Simulation summary

We ran r2SCAN on HSE06 geometries on the complex formed by an Al-for-Hf substitution and a F-for-O substitution (Al_Hf–F_O) in ferroelectric orthorhombic hafnium(IV) oxide (charge +1, spin 1/2, on the O site with 3 Hf at a mean 2.10 Å, about C1 symmetry, nucleus: Hf with 7 O at 2.01 to 2.55 Å, 2.55 Å from the atom with the most spin) (remark: a lower, rearranged state exists; the electron may be partly the host's own; the isotropic part lacks core polarization) and found that its ¹⁷⁷Hf isotropic hyperfine parameter a_iso is -5.68 MHz and its ¹⁷⁷Hf dipolar HFC A_dip (A∥ = A_iso + 2A_dip) is 0.81 MHz.